Computed values

With time-dependent LDA, we obtain for RbU2O6 in P4/nmm a main peak of electron energy loss by TDDFT of 25.1 eV.
Calculations on Lu2ZrRh3 in P-3m1 with GGA-PBE yield a formation energy of -0.87 eV per atom.
Calculations on Ca3SiH2 in Cmcm with r²SCAN+rVV10 yield a magnetic moment of 0.00 μB per atom.
With GGA-PBE, we obtain for Fe2O2(CO3) in Imm2 a magnetic moment of 0.00 μB per atom.
Calculations on MgS2O7 (magnesium pyrosulfate) in C2 with GGA-PBE yield a volume of 12.6 Å³ per atom.
With r²SCAN, we obtain for LiRuO3 in R-3 a volume of 9.7 Å³ per atom.
Calculations on LiCu3Ti2O6 in C2/m with r²SCAN yield a magnetic moment of 0.00 μB per atom.
Calculations on Sc2NiPtP2 in P2_1/m with r²SCAN yield a density of 7.58 g/cm³, an energy above competing phases of -5 meV/atom, a cohesive energy of 5.52 eV/atom and a states at Fermi level of 0.051 per eV per atom.